{"formula": "Sc2Zr3TiNb2C8", "sg": "C2/m", "xc": "r²SCAN", "density [g/cm³]": 5.983, "mean distance to the nearest neighbour [Å]": 2.270, "lattice constant a [Å]": 11.19, "lattice constant b [Å]": 6.492, "lattice constant c [Å]": 6.486, "β of the conventional cell [°]": 125.2}